gaseous NiFCl⁺, quartet, cation of: chlorofluoronickel
functional: r2SCAN-D4//ωB97X-D3(BJ)
remark: the doublet is spin-contaminated, so the true gap may differ much; a ground state's spin is unsure
ΔE_elec (doublet − quartet): 0.42 eV

intermediate of the aqueous GeH2(OH)-SiH3 + HF2⁻ reaction (Ge–Si cleavage, SiGe cluster model), 3 further explicit waters, etchant at 1 mol/L, direct path with no adduct; at this point: with the bond broken and a new group on the center
functional: B3LYP-D4/C-PCM
Ge–Si(leaving group) distance: 4.330 Å
Ge–F bond distance (new bond): 1.809 Å
∠(new bond, bond to LG): 73 °

beta-silicon nitride, N monovacancy, 3-coordinate N site, mean N–Si bond length 1.73 Å, spin-only moments 1 μB (charge +2) and 0 μB (charge +1)
functional: HSE
remark: one charge is never the lowest (negative U); such barriers missed their lab check, and real ones can be far lower
classical thermal barrier for hole capture from the 1D configuration-coordinate model, starting charge state +1: 0.35 eV

the Si adatom on Si-terminated MnP-type RhSi(011), ideal cut, lowest-energy termination
functional: r²SCAN
remark: this method missed its lab check on pure metals' adatoms
hopping barrier along [100]: 1.40 eV
total activation energy of diffusion (E_form + E_mig) in the [100] direction, stoichiometric crystal at 300 °C: 1.83 eV
activation energy for migration across [100]: 0.79 eV
activation energy for diffusion perpendicular to [100] (formation + migration), stoichiometric crystal at 300 °C: 1.22 eV

reaction of SiH2(NH2)-NHSiH3 (H-rich nitride or polysilazane model cluster) with liquid water to break the Si–N bond with the aid of H3PO4, explicit solvation by 3 further H2O, 1 mol dm⁻³ etchant, by an associative mechanism
functional: LC-ωPBE-D3(BJ)/SMD//B3LYP-D4
remark: this method missed its lab check; no saddle was found, so a constrained structure stands in for it
Gibbs energy of the sixth activated complex (Si-N cleavage) minus the summed Gibbs energies of the isolated reactants at 25 °C: -8.5 kJ/mol

amorphous In-Ga-Zn-O (In:Ga:Zn = 1:1:4), O atom (bonded to 2 In and 2 Zn; to 2 In, 1 Ga and 1 Zn without the defect; 3.96 Å from the defect) at interstitial H (charge -1; as H on metal; nearest metals Zn at 1.6 Å, Zn at 1.7 Å, Zn at 2.9 Å, Ga at 3.2 Å and In at 3.5 Å)
functional: LAK on r2SCAN geometries
remark: such values missed their lab check; a learned potential made the glass; usually not the lowest form at this charge; includes a lasting rearrangement of the glass
NQCC C_Q for ¹⁷O: 3.39 MHz

asymmetric 48.9° grain boundary (1 -4 0)/(-10 -2 7) (Σ51) in fcc Ir
functional: LAK + Landauer transport
remark: the same calculation in r2SCAN missed its lab check; a form of nearly equal energy has another resistance
AR: 0.741 fΩ m²
mean reflection coefficient for electrons arriving from the (1 -4 0) grain: 59.9 %
mean reflection coefficient for electrons arriving from the (-10 -2 7) grain: 59.5 %
Landauer G/A: 0.8051 ×10¹⁵ S/m²

gas-phase reaction LaCl2(OtBu) → LaCl2 + OtBu
functional: CCSD(T)//PBE0-D3(BJ)
remark: not checked against measurements
reaction enthalpy for bond cleavage at 298 K: 501.3 kJ/mol